Simulation summary

According to GGA-PBEsol, KTlCl2 in R-3m, #166 has a calculated smallest direct gap of 3.525 eV.